Computed values

| compound | case | functional | remark | ²⁷Al Fermi contact coupling A_iso [MHz] | ²⁷Al anisotropic hyperfine constant b (A∥ = a + 2b) [MHz] |
|---|---|---|---|---|---|
| corundum (Al2O3) | interstitial Al (Al_i), charge 0, spin 1/2, about C3 symmetry, nucleus: Al with 3 O at 1.81 Å, part of the defect and with the most spin | r²SCAN on HSE06 geometries | the state is in doubt; the isotropic part lacks core polarization | 701 | 36.6 |